Computed values

* H$_{2}$O* → OH* + H* on Ru(0001) precovered with 2.9 tmm nm⁻², 1.02 nm² cell, tmm: trimethylenemethane: r2SCAN+rVV10//rev-vdW-DF2 (remark: the same calculation in rev-vdW-DF2 missed its lab check on clean surfaces' barriers) intrinsic activation energy of the surface step, from the adsorbed reactant 0.48 eV, reverse barrier height, E$_{b}$,rev, from products at infinite separation on the surface 1.20 eV, TS energy vs. gas-phase reactant 0.26 eV
* Hf monomer on Rh(111): transition-state theory on PBEsol (remark: the same calculation in r2SCAN+rVV10 missed its lab check on barriers) k$_{hop}$ per path along the easiest direction (T = 25 °C) 6e+06 s⁻¹, k$_{hop}$ per path along the easiest direction (T = 100 °C) 7.6e+07 s⁻¹, k$_{hop}$ per path along the easiest direction (T = 250 °C) 1.4e+09 s⁻¹, k$_{hop}$ per path along the easiest direction (T = 400 °C) 6.8e+09 s⁻¹